DFT-PBEsol predicts that Ti₂NbHfO₈ (Cm, #8) has a formation energy of -3.10 eV atom⁻¹. PW91 gives NiTiSi₄ (F222, #22) (remark: doubtful: it includes the strain energy of another functional's geometry) a formation energy of -0.16 eV atom⁻¹. DFT-PBEsol gives Al₂Mo₃Nb₃ (R32, #155) a formation energy of -0.23 eV atom⁻¹. DFT-PBEsol gives Al₄MnHgSe₈ (F4̄3m, #216) (remark: not the ground state) a formation energy of -0.68 eV atom⁻¹.